Computed values

HSE06 on r²SCAN geometries run on amorphous In2O3, O atom (bonded to 4 In; 3.76 Å from the defect) at interstitial H (charge -1; as a hydroxyl; nearest metals In at 2.6 Å, In at 2.7 Å, In at 2.7 Å, In at 2.8 Å and In at 2.9 Å) (remark: such values missed their lab check; a learned potential made the glass; it may ionize in a larger cell; metals trap two of the electrons, and in HSE06 such forms are almost never as stable as charge +1; includes a lasting rearrangement of the glass) finished: electric quadrupole coupling constant C_Q of the O-17 nucleus = 2.92 MHz
r2SCAN meta-GGA run on amorphous multicomponent oxide with In, Ga and Zn cations in a mole ratio of 1:2:1, Zn atom (bonded to 4 O; 2.92 Å from the defect) at an O vacancy holding one H (charge -1; as H on metal; the missing O was bonded to 1 In, 1 Ga and 1 Zn; nearest metals Ga at 1.6 Å, Zn at 1.7 Å, In at 2.5 Å, Zn at 3.2 Å and Ga at 3.2 Å) (remark: not checked against measurements; a learned potential made the glass; metals trap two of the electrons, and in HSE06 such forms are almost never as stable as charge +1; without the cell's charged background, about 0.2 eV higher per unit of positive charge; with the core hole its sign may differ) finished: initial-state chemical shift of the Zn 1s binding energy from its mean in the defect-free film = 0.08 eV, initial-state Zn 1s core-level shift (CLS) from the same atom's binding energy in the pristine structure = 0.07 eV